Computed values

Task: estimate the DSH result for CaB<sub>2</sub>N<sub>4</sub>H<sub>16</sub> (space group C2/m).
Answer: calculated widest gap near the Fermi level 9.419 eV and calculated gap between filled and empty levels 9.419 eV